DFT results

A top Ni atom (originally bonded to 5 Cl) carrying 2 tfac (the surface has 2 Cl fewer; tfac = trifluoroacetylacetonate) on NiCl₂ (101̄4) (1.44 nm² slab cell) was studied in r2SCAN+rVV10, where its net Bader charge on the Ni atom equals 1.25 e, its net Bader charge of all ligands equals -1.33 e, its Δz(Ni), outward positive equals 0.44 Å, its shortest surface bond of the Ni atom equals 2.39 Å and its no. of Ni-surface bonds left equals 3.